Formula  Space group  System  Method  Remark  Mean electron effective mass [m_e]
Ba4PBiO  I4mm  -  r2SCAN+rVV10  -  0.25
monoclinic Na3LiN12  C2/m, No. 12  -  r²SCAN  -  1.13
triclinic MgGaAlSe2STe  P1, No. 1  -  SCAN+rVV10  -  0.26
Cs2InBiI6  R3  -  DFT-LDA  doubtful  0.08
orthorhombic HfSi3O8  Immm, No. 71  -  r²SCAN  -  0.85
rhombohedral SrIn2SnO6  R-3, No. 148  -  r²SCAN  -  0.34
monoclinic Bi2Sb4Se3Te6  Cm, No. 8  -  HSE12s  -  0.10
triclinic Cu4Hg2SiGeS4Se4  P1, No. 1  -  r²SCAN  doubtful: the gap is so narrow that the bands may be inverted  0.07
trigonal Mn2NiO8  P-3, No. 147  -  r2SCAN+rVV10  -  1.69
triclinic RbK3Sn2I12  P1, No. 1  -  r²SCAN  -  0.67
monoclinic Ga2Al3SbP4  Cm, No. 8  -  GGA-PBEsol  -  0.34
KTlS  P21/m  -  r2SCAN+SOC  -  0.44
tetragonal silver metaborate  I-42d, No. 122  -  TASK  -  0.48
monoclinic In3Ga3S2Te4  Cm, No. 8  nanosheet, 1-layer-thick film  r2SCAN+D3(BJ)  -  0.31
orthorhombic PdPtF8  Imm2, No. 44  -  r²SCAN  doubtful  3.14
orthorhombic InSbSe3  Cmc21, No. 36  -  TM  -  0.26
cubic CsLiSeO4  F-43m, No. 216  -  HSE  -  0.57
Ca2AlNbO6  P21/c  -  r²SCAN  -  1.47
monoclinic SnTeS4  C2/m, No. 12  nanosheet, N = 3 layers  r2SCAN+D3(BJ)-ATM+SOC  doubtful  0.41
trigonal Mg2SeI2  P-3m1, No. 164  -  r2SCAN+D3(BJ)  -  0.38
hexagonal cadmium dibromide  P63mc, No. 186  nanosheet, 1-layer-thick film  mTASK  -  0.57
hexagonal molybdenum(IV) telluride  P-6m2, No. 187  nanosheet, N = 2 layers  DFT-LDA  -  0.53
monoclinic InGaB4As6  Cm, No. 8  -  SCAN+rVV10  doubtful  0.28
monoclinic Cu2Ge3O8  C2/m, No. 12  -  mBEEF  not the ground state  4.03